{"formula": "trirutile CuTa₂O₆", "case": "[110] axis strained by -4.5%, remaining dimensions unchanged", "xc": "PET-OMat-S (machine-learned potential)", "E_strained − E_unstrained [meV atom⁻¹]": 17.18, "uniaxial stress (+ tensile, − compressive) [GPa]": -12.73}